First-principles data

the elementary step CCHCHCHC(C)CHC* + * → CCHC(C)CHCHCC* + H* on Ru(0001) was studied in harmonic transition-state theory on optB88-vdW//rev-vdW-DF2 (remark: the same calculation in rev-vdW-DF2 missed its lab check on barriers), where its log10(k$_1$/s⁻¹), forward step, T = 200 °C equals -0.2, its log10(k$_1$/s⁻¹), forward step, T = 300 °C equals 2.2, its log10(k$_1$/s⁻¹), forward step, T = 400 °C equals 3.9 and its log10 of the backward rate constant in site⁻¹ s⁻¹ at 300 °C and unit coverages equals 5.0.